{"formula": "an O vacancy near the interface of amorphous Al2O3 on amorphous In3GaZn2O8", "case": "5.4 Å into the amorphous In3GaZn2O8 from interface 1, at a site bonded to 3 In + 1 Zn", "xc": "HISS", "remark": "one site in one model; one charge is only metastable; the glass itself may hold the carrier; a nearby site is lower; a lower state of another sort isn't counted; a charge may be bound only by the small cell; a lower structure may be missing; the same calculation in HSE06 missed its lab check", "ε(+2/+1) − E_VBM, a-In₃GaZn₂O₈ [eV]": 3.20}
{"formula": "O vacancy with added S near the amorphous HfO₂/amorphous In₃GaZn₂O₈ interface", "case": "depth in a-HfO₂ = 0.1 Å, relative to interface 1", "xc": "DFT-HSE06", "remark": "one site in one model; the glass itself may hold the carrier; includes a wider rearrangement of the stack; this method missed its lab check", "ε(+4/+2) − E_VBM, a-In₃GaZn₂O₈ [eV]": 1.51, "ε(+2/0) − E_VBM, a-In₃GaZn₂O₈ [eV]": 1.59}